Compound	System	Theory	Remark	Result
slab model of the tetragonal HfO2 (100) surface (P42/nmc, free-standing, 8 cation layers)	hkl in the 3.6 × 3.6 × 5.2 Å cell setting, 1 H2O/37 Å² adsorbed on each face	r²SCAN+rVV10	not checked against measurements; it may have no barrier to the lower form; sensitive to the arrangement of H; only metastable	bond length averaged over cation layer 1 counting inward from the surface with the higher vacuum level E_vac 2.075 Å; bond length averaged over cation layer 2 counting inward from the surface with the higher vacuum level E_vac 2.114 Å; bond length averaged over cation layer 3 counting inward from the surface with the higher vacuum level E_vac 2.168 Å; bond length averaged over cation layer 4 counting inward from the surface with the higher vacuum level E_vac 2.145 Å; bond length averaged over cation layer 5 counting inward from the surface with the higher vacuum level E_vac 2.147 Å; bond length averaged over cation layer 6 counting inward from the surface with the higher vacuum level E_vac 2.129 Å
a free-standing (112) film of 8 cation layers cut from tetragonal (P42/nmc) ZrO2	indexed on a 3.6 × 3.6 × 5.2 Å cell, with 3 HF taken up on each face per 37 Å² cell	r²SCAN+rVV10	not checked against measurements; it may have no barrier to the lower form; only metastable	mean bond length in cation plane 1 from each surface, averaged over both sides 2.105 Å; mean bond length in cation plane 2 from each surface, averaged over both sides 2.126 Å; mean bond length in cation plane 3 from each surface, averaged over both sides 2.135 Å; mean bond length in cation plane 4 from each surface, averaged over both sides 2.148 Å
unsupported (011) nanosheet comprising 8 cationic layers of orthorhombic Pca21-Hf0.5Zr0.5O2	polar along c, Hf and Zr ordered in alternate layers, positive face with 4 adsorbed H2O minus 1 H⁺, negative face with 4 adsorbed H2O plus 1 H⁺, all per 37 Å²	r²SCAN+rVV10	not checked against measurements	average nearest-neighbour bond length in cation plane 1 starting from the polarisation's positive face 2.112 Å; average nearest-neighbour bond length in cation plane 2 starting from the polarisation's positive face 2.149 Å; average nearest-neighbour bond length in cation plane 3 starting from the polarisation's positive face 2.139 Å; average nearest-neighbour bond length in cation plane 4 starting from the polarisation's positive face 2.140 Å; average nearest-neighbour bond length in cation plane 5 starting from the polarisation's positive face 2.139 Å; average nearest-neighbour bond length in cation plane 6 starting from the polarisation's positive face 2.140 Å